Simulation summary

We ran RPBE on r2SCAN geometries on one impact of a neutral 25 eV Br atom on bare Si(100)-p(2×2) surface with asymmetric dimers (normal incidence, impact line 1.79 Å from a top Si atom and 0.84 Å from another Si atom 1.4 Å below the top, slab at 0 K) (remark: not checked against measurements; a longer run might end differently; one trajectory, not a mean) and found that its permanent energy change from the Br impact (relaxed slab with the Br and any ejected species at rest, vs. untouched slab and free projectile) is -1.10 eV.